Q: What does r²SCAN give for a-Ni0.5W0.24Ir0.14B0.12 (remark: a learned potential made the glass)?
A: The Kubo-Greenwood resistivity at room temperature is 147 μΩ·cm.

Q: What does r²SCAN give for a-Ti–Al (75 at.% Ti and 25 at.% Al) (remark: a learned potential made the glass; some cells are partly ordered)?
A: The Kubo-Greenwood resistivity at room temperature is 209 μΩ·cm.

Task: estimate the r²SCAN result for a-Mo0.52Ta0.26Ti0.22 (remark: a learned potential made the glass; some cells are partly ordered).
Answer: Kubo-Greenwood resistivity at room temperature 130 μΩ·cm

Task: estimate the r²SCAN result for a-Ni–Ta (50 at.% Ni and 50 at.% Ta) (remark: a learned potential made the glass; some cells are partly ordered).
Answer: Kubo-Greenwood resistivity at room temperature 161 μΩ·cm